Computed values

r²SCAN predicts that a substitutional Au impurity at the Ga site in Al7 Ga1 N8 in Cm, monoclinic (ordered alloy) has a distance from the Au atom to its nearest neighbour, N (charge +2) of 2.07 Å, a displacement of the Au atom from the lattice site (charge +2) of 0.05 Å, a distance from the Au atom to its nearest neighbour, N (charge +1) of 2.12 Å, a displacement of the Au atom from the lattice site (charge +1) of 0.01 Å, a distance from the Au atom to its nearest neighbour, N (charge 0) of 2.12 Å and a displacement of the Au atom from the lattice site (charge 0) of 0.13 Å.